{"formula": "hexagonal AcCoNi4(11-20) surface", "sg": "P-6m2, hexagonal", "xc": "DFT-PBEsol", "surface energy [J/m²]": 1.8}
{"formula": "tetragonal Ca4P2Te(112) surface", "sg": "I-42d, tetragonal", "xc": "r2SCAN+rVV10", "surface energy [J/m²]": 0.9}
{"formula": "tetragonal MnS2(103) surface", "sg": "I-42d, tetragonal", "xc": "r2SCAN+rVV10", "surface energy [J/m²]": 0.2}
{"formula": "monoclinic ZrNbO3N(101) surface", "sg": "P2_1, monoclinic", "xc": "DFT-r2SCAN", "surface energy [J/m²]": 1.5}
{"formula": "tetragonal NaInS2(112) surface", "sg": "P-4m2, tetragonal", "xc": "DFT-r2SCAN", "surface energy [J/m²]": 0.5}
{"formula": "orthorhombic Pd3Se(101) surface", "sg": "Cmcm, orthorhombic", "xc": "DFT-r2SCAN", "surface energy [J/m²]": 0.9}
{"formula": "orthorhombic MgSb2S4(023) surface", "sg": "Cmc2_1, orthorhombic", "xc": "r2SCAN+rVV10", "surface energy [J/m²]": 0.3}
{"formula": "rhombohedral BeSiN2(01-11) surface", "sg": "R32, rhombohedral", "xc": "DFT-r2SCAN", "surface energy [J/m²]": 1.8}
{"formula": "orthorhombic FeNiSi(100) surface", "sg": "Pnma, orthorhombic", "xc": "DFT-r2SCAN", "surface energy [J/m²]": 2.2}
{"formula": "triclinic YPd4Au7(111) surface", "sg": "P-1, triclinic", "xc": "DFT-r2SCAN", "surface energy [J/m²]": 1.1}
{"formula": "tetragonal Sr2NiO4(001) surface", "sg": "I4/mmm, tetragonal", "xc": "DFT-r2SCAN", "surface energy [J/m²]": 0.6}
{"formula": "monoclinic Ni12Ga7GeAs4(021) surface", "sg": "Pm, monoclinic", "case": "spin polarisation off", "xc": "DFT-r2SCAN", "surface energy [J/m²]": 1.4}
{"formula": "BaSrRuNbO6", "sg": "P63/mmc", "case": "(11-22) surface", "xc": "DFT-r2SCAN", "surface energy [J/m²]": 1.4}
{"formula": "rhombohedral LuTaRu4Sn2(0001) surface", "sg": "R-3m, rhombohedral", "xc": "DFT-r2SCAN", "surface energy [J/m²]": 2.1}
{"formula": "beta-Mg3Sb2(110) surface", "xc": "DFT-r2SCAN", "surface energy [J/m²]": 0.5}
{"formula": "orthorhombic Ti3BO(011) surface", "sg": "Cmcm, orthorhombic", "xc": "DFT-PBEsol", "surface energy [J/m²]": 2.3}